DFT results

Si: silicon with 1 B and 3 O added, and 1 Si removed, in charge state −1, structure d5ddd0 by r²SCAN → E_rel (start = 0) -0.07 eV
HfO2: monoclinic HfO2 with 2 Al added, and 2 Hf and 1 O removed, structure a64354 by PBEsol → E_rel (start = 0) -0.54 eV